{"formula": "RbSrI3", "sg": "Pnma", "xc": "PET-OMAD-S+D3(BJ) (machine-learned potential)", "remark": "doubtful: it relaxed to a cell whose proportions differ from the given one's by over 8%", "B_0 [GPa]": 16}